{"compound": "reaction Al(EtCp)(CH3)* → Al(CH3)* + (EtCp)* on Al/Ru-terminated RuAl(110)", "method": "r2SCAN+rVV10//rev-vdW-DF2", "remark": "the same calculation in rev-vdW-DF2 missed its lab check; an adsorbate's ring lies on the surface, and has nearly left its metal; the slab's lower magnetic state isn't used", "activation barrier from the adsorbed reactant [eV]": 0.08}
{"compound": "the reaction Ru(acac)2(CO)2* → Ru(acac)2(CO)* + CO* on Ru(0001) precovered with 12.6 Si per nm²", "system": "1.59 nm² cell, acac: acetylacetonate", "method": "optB88-vdW//rev-vdW-DF2", "remark": "the same calculation in rev-vdW-DF2 missed its lab check on clean surfaces' barriers; the surface itself rearranges; an adsorbed state may be short-lived; the layer has a lower arrangement that the search missed; the search may have missed a lower arrangement of the layer; DFT didn't follow the whole path", "activation barrier from the adsorbed reactant [eV]": 1.12}
{"compound": "CuAl2(001) surface reaction Al(CH3)2Cl* → Al(CH3)2* + Cl* (θ phase, Al-terminated slab, 6.8 at./nm² of preadsorbed I)", "system": "slab area 1.46 × 10⁻¹⁴ cm² per cell", "method": "optB88-vdW//rev-vdW-DF2", "remark": "the same calculation in rev-vdW-DF2 missed its lab check on clean surfaces' barriers; the saddle has no imaginary mode on a rigid slab; the surface itself rearranges", "activation barrier from the adsorbed reactant [eV]": 0.71}
{"compound": "CHNH2* → CHNH* + H* on the Si-terminated Mo5Si3(110) surface", "method": "rev-vdW-DF2", "remark": "this method missed its lab check", "activation barrier from the adsorbed reactant [eV]": 1.23}